Simulation summary

* B33 ZrPt, (001)-oriented surface, 10.7 Å film: PBEsol ⟨d_NN⟩ 2.700 Å, film thickness measured between the outermost atomic centers 8.382 Å, separation of the closest pair of atoms 2.677 Å
* SbNbSe₄ (space group P2/m), atomically thin sheet, 1 layer: PBE+D3(BJ) electronic density of states near the Fermi level (within about 0.2 eV) 0.209 states/eV per atom